First-principles data

compound & space group & system & functional & remark & result \\
\hline
a 3-atom Cu cluster on monolayer 1T-SnS2 & - & lowest heaped or upright form & r2SCAN+rVV10 & - & smallest Cu-Cu separation within the cluster 2.31 Å; d_min(S_surf) 2.18 Å; overall charge state of the cluster from Bader charge analysis 0.97 e; μ_spin(cluster), Hirshfeld 0.0 Bohr magnetons; adhesion energy from a single-point free-cluster reference at the supported geometry (positive if bound) 4.17 eV \\
an isolated pair of neutral Na and Au atoms & - & lowest electronic state found & scalar-relativistic r2SCAN & - & energy of the highest occupied orbital at an internuclear distance of 0.25 Å -2.44 eV; energy of the highest occupied orbital at an internuclear distance of 0.3 Å -3.01 eV; energy of the highest occupied orbital at an internuclear distance of 0.35 Å -3.67 eV; energy of the highest occupied orbital at an internuclear distance of 0.4 Å -4.04 eV; energy of the highest occupied orbital at an internuclear distance of 0.45 Å -4.29 eV; energy of the highest occupied orbital at an internuclear distance of 0.5 Å -5.12 eV \\
elementary step CH3NH2* → CH3NH* + H* at the Al/Ni-terminated (110) surface of NiAl & - & - & harmonic transition-state theory on RPBE//rev-vdW-DF2 & - & log10(k_f/s⁻¹) at 200 °C 2.3; log10(k_f/s⁻¹) at 300 °C 4.2; log10(k_f/s⁻¹) at 400 °C 5.6; log10(k_rev/s⁻¹) at 300 °C, per site at unit coverages 7.5; common logarithm of the reaction probability per molecule striking the surface from the gas at 300 °C -8.4 \\
bare Mo(110) & - & MoO2Cl2 adsorbed on a full inhibitor layer of bis(dimethylamino)dimethylsilane (bound by SiMe2(NMe2)2 → SiC6H17N2* + ½ H2; 2.0 per nm²), 1.54 nm² cell & transition-state theory on optB88-vdW//r2SCAN+rVV10 & not checked against measurements; the adsorbed precursor is ionized, so this holds only at about one per cell; with estimated vibrations & Arrhenius E_a for molecular desorption at 400 °C 1.24 eV; log10(k_des/s⁻¹) for molecular desorption at 250 °C 4.4; log10(k_des/s⁻¹) for molecular desorption at 400 °C 7.1; log10(k_des/s⁻¹) for molecular desorption at 550 °C 8.8 \\
hexafluoroacetylacetone (enol) adsorbed on α-cristobalite SiO2(101) with 4.9 Si-CH3 per nm² & - & coverage 0.61 per nm², intact & HSE06-D3//r2SCAN+rVV10 & not checked against measurements & E_ads (negative for stable adsorption) -0.38 eV \\
the gas-phase ion-pair formation e⁻ + AsOBr3 → AsOBr2⁺ (rearranged) + Br⁻ + e⁻ & - & - & PBE0-D3(BJ)//ωB97X-D3(BJ) & not checked against measurements & thermodynamic threshold (T = 0 K) 8.04 eV \\
surface step CH3NC(CH2)NCH3* + O* → CH3NC(CH2)NCH2* + OH* on the (10-11) face of ruthenium & - & - & optB88-vdW//rev-vdW-DF2 & not checked against measurements & reaction energy with each species adsorbed separately 0.40 eV \\
MoP & P-6m2 & free-standing 0.8 nm thick (0001) film, 5 atomic layers, both faces P-terminated & RPBE on rescaled r2SCAN geometries & - & density of states at the Fermi level 1.14 states/(eV atom) \\
substrate-free film of 5 cation layers cut parallel to (001) from crystalline TiO2 of the α-PbO2 structure type (Pbcn) & - & indices based on a 4.5 × 5.5 × 4.9 Å unit cell, bare surfaces & HSE06 on r2SCAN+rVV10 geometries & not checked against measurements; the k-mesh can miss a band edge & electron affinity (EA) based on the bulk conduction band edge, averaged over the top and bottom surfaces 3.83 eV \\
protolytic elimination of HF from MoOF4 + HI to form MoOF3I in the gas phase & - & - & r2SCAN-D4//ωB97X-D3(BJ) & the same calculation in ωB97M-V missed its lab check on transition metals' reaction enthalpies & heat of reaction ΔH at 298 K 28.3 kJ mol⁻¹ \\
appearance of Br⁺ from gaseous PtBr(CO)2 under electron impact (co-products: Pt(CO)2 + 2 e⁻) & - & - & ωB97M-V//ωB97X-D3(BJ) & not checked against measurements & thermodynamic threshold (T = 0 K) 13.32 eV \\
gaseous AlMe3(OH2) & - & name: aquatrimethylaluminium & ωB97M-V//ωB97X-D3(BJ) & more diffuse functions might bind the anion more & H 1s contribution to the orbital occupied by the extra electron at the optimized anion geometry 21 %; Al 3p contribution to the orbital occupied by the extra electron at the optimized anion geometry 16 %; O 2s contribution to the orbital occupied by the extra electron at the optimized anion geometry 7 %; residual weight of the relaxed anion's extra-electron orbital after projecting out the occupied free-atom shells 52 %; rms radius of the added electron's orbital at the anion equilibrium geometry 3.2 Å \\
InGaZnO4 & P2/m & Al_Zn, Ga and Zn ordered in rows, charge +1, Cs symmetry, local vibrational mode: the 2nd highest of 2 & HSE06 at r2SCAN's lattice & its lab check passed, but had no case like this; may lie within the host's longitudinal optical band & mode frequency (harmonic) 725 cm-1 \\
cubic BAs & F-43m & Sb_B, charge +2, atom: B with 4 As at 2.05 to 2.08 Å, 3.5 Å from the defect & HSE06 ΔSCF on r2SCAN geometries & such values missed their lab check, which had only other elements & change in boron 1s binding energy from its perfect-crystal value 0.89 eV \\
dissociation of adsorbed OH into adsorbed H and O on Al/Rh-terminated RhAl(110) & - & - & RPBE//rev-vdW-DF2 & not checked against measurements & reaction energy with each species adsorbed separately -0.31 eV \\
cleavage of the Al–Sb bond by HCl in water for the Al(OH)2(H2O)-SbH2 cluster model of AlSb & - & 3 extra explicit H2O, [preassociated etchant] = 1 M, via initial coordination of the entering group to the metal & ωB97M-V/C-PCM//B3LYP-D4 & this method missed its lab check; includes the metal's uptake of water; the metal may hold too few waters & free energy of the pre-reaction complex with respect to the isolated reactants at 25 °C -24.1 kJ mol⁻¹; ΔG_TS1 relative to the sum of the isolated reactants (Al–Cl bond making, T = 25 °C) -21.9 kJ mol⁻¹; free-energy difference at 25 °C (first intermediate, with the bond intact and a non-water entering group attached to the metal, minus separated reactants) -37.2 kJ mol⁻¹; G_rel(TS2) at 25 °C (Al–Sb bond rupture, isolated reactants = 0) 0.0 kJ mol⁻¹; Gibbs energy of the second intermediate relative to the separated reactants (with the bond broken and a new group other than water on the metal, 25 °C) -12.5 kJ/mol; G_rel of the 3rd TS (H transfer, T = 25 °C, zero at separated reactants) -13.5 kJ mol⁻¹ \\
half-Heusler MgPdSb & F-43m & - & r2SCAN meta-GGA & not checked against measurements & area fraction of open FS sheets 91 %; fraction of the total Fermi surface area in closed hole pockets 9 % \\
antipolar Pbca phase of HfO2 with uncompensated oxygen vacancies at 3.12% of the oxygen sites & - & in-plane lattice fixed to that of the (111)-oriented polar phase under -2% biaxial strain, own lowest-energy orientation, Hf32O62 supercell & HSE06 on r2SCAN+rVV10 geometries & not checked against measurements & calculated band-gap energy (counting any defect levels) 2.4 eV \\
the gas-phase ligand exchange CuCl + SiH2I2 → CuI + SiH2ClI & - & - & transition-state theory with Eckart tunneling on CCSD(T)//ωB97X-D3(BJ) & not checked against measurements; overstated, as the saddle lies below the reactants; its basis overbinds saddles with such heavy atoms, so the barrier is probably too low & log10 of the high-pressure-limit rate constant (cm³ molecule⁻¹ s⁻¹) at 100 °C -9.6; log10 of the high-pressure-limit rate constant (cm³ molecule⁻¹ s⁻¹) at 200 °C -9.6; log10 of the high-pressure-limit rate constant (cm³ molecule⁻¹ s⁻¹) at 300 °C -9.6; log10 of the high-pressure-limit rate constant (cm³ molecule⁻¹ s⁻¹) at 400 °C -9.9 \\
initially bare AlN(10-10) surface at HBr coverage of 1.1 nm⁻² & - & surface area of 0.93 nm² per cell & r2SCAN+rVV10 & - & pre-modification mean Bader charge of surface Al that becomes bonded to 1 added Br 2.43 e; Q_Bader (mean, after modification) of surface Al bonded to 1 added Br 2.48 e; pre-modification average Al–N back-bond distance (bonds that remain unbroken) at surface Al sites that bind 1 added Br 1.810 Å; mean Al–N back-bond length after modification, intact back bonds of surface Al bonded to 1 added Br 1.886 Å \\
Be and Hf co-doped wurtzite AlN (12.5% and 12.5% of cation sites, respectively) & - & fully relaxed Al36Be6Hf6N48 supercell, one special quasi-random structure & HSE06 hybrid DFT & - & longitudinal sound velocity v_33^D 8.27 km s⁻¹ \\
bare (-111) surface of monoclinic HfO2 & - & C atom (in C4H10N; bonded to N and 3 C) of reacted SiH2(NHtBu)2 (split into C4H12NSi (on Hf and O) and C4H10N (on Hf)), surface coverage 0.76 nm⁻² & PBEsol ΔSCF on r2SCAN+rVV10 geometries & its lab check passed, but had no case like this; other products may be lower & C 1s core-level binding energy (CLBE, from the surface's pre-adsorption vacuum level, aligned to one measured peak) 290.99 eV \\
SmAlO3 perovskite & - & space group Pnma, zero stress, pseudocubic axes with a ≤ b ≤ c & r2SCAN+rVV10 & - & length of lattice vector a 3.725 Å; unit-cell edge length b 3.730 Å; lattice parameter c 3.730 Å; formula-unit volume 51.81 Å^3 \\
hexagonal GeO2 & - & (H_i–H_i) defect complex, lowest-energy configuration for each charge state & r2SCAN meta-GGA & not checked against measurements & relaxation volume ΔV_rel of the 0 charge state 17.3 Å^3; strain derivative of the formation energy in charge state 0 under tensile biaxial strain in the (001) plane -75 meV/%; strain sensitivity of the defect formation energy under [100] uniaxial tensile stress, signed minimum over orientations (q = 0) -32 meV/%; dE_f/dε for uniaxial stress ∥ [100] (ε > 0 in tension, q = 0, max. over orientations) -12 meV/% \\